Simulation summary

Compound; Symmetry; Functional; Effective mass of electrons [mₑ]
C15H13ClN2O2; P-1, No. 2; r2SCAN+rVV10; 6.50
C12H34Cl2N4O2P2Pt; P-1, No. 2; r2SCAN+rVV10; 2.90
Sr4GeTeBr2; P2/m; r2SCAN+rVV10; 0.40
Hg3NpSe2Cl6; C2/m; r2SCAN+rVV10; 6.10
UNb3O10; Fddd, No. 70; r2SCAN+U; 1.20
Hg3Te2IBr; C2/m, No. 12; r2SCAN+rVV10; 0.43
tetragonal TmAgTe2; -; r2SCAN+rVV10; 0.51
Cs3NdAc2Se6; C2/m; r2SCAN+rVV10; 0.52
Mg30MnSnO32; P4/mmm, No. 123; r2SCAN+U; 0.61
CaCO3; P-1, No. 2; DFT (r2SCAN); 1.70
CrPSe3; P-1, No. 2; r2SCAN+rVV10; 1.20
C4H4ClN3; P21/c, No. 14; r2SCAN+rVV10; 12.00
YbO(OH); Pnma, No. 62; DFT (r2SCAN); 28.00
Sr2CaBr6; P42/mnm, No. 136; r2SCAN+rVV10; 0.39
magnetoplumbite-type PbAl12O19; -; DFT (r2SCAN); 0.62
Li3NpO4; I4/mmm, No. 139; DFT (r2SCAN); 4.80
NpH2F4; P2/m; r2SCAN+rVV10; 9.50
NaBaCuO2; P2/c, No. 13; DFT (r2SCAN); 0.58
MgV3O7; Pnma, No. 62; r2SCAN+U; 22.00
Cs5H3I2; C2/m, No. 12; r2SCAN+rVV10; 0.95
Ba3SiI2; Fddd, No. 70; r2SCAN+rVV10; 0.44
AcFePuO6; P312, No. 149; r2SCAN+U; 13.00
Cs6HI3Cl2; C2/m, No. 12; r2SCAN+rVV10; 0.69
MgSiSe3; P21/c, No. 14; r2SCAN+rVV10; 0.85
Rb5InI6; C2/m, No. 12; r2SCAN+rVV10; 1.10
lanarkite-type Pb2MoO5; -; DFT (r2SCAN); 1.10
Np3O8F2; P-1; r2SCAN+rVV10; 9.90
RbAgPS3; C2/m; r2SCAN+rVV10; 0.41
SrAu2GeS4; I222, No. 23; r2SCAN+rVV10; 0.32
Rb2PbCdBr6; Fm-3m, No. 225; r2SCAN+rVV10; 0.28
double perovskite Sr2GdRuO6; -; DFT (r2SCAN); 0.87
Ba3CoScO6; R-3c, No. 167; r2SCAN+U; 5.70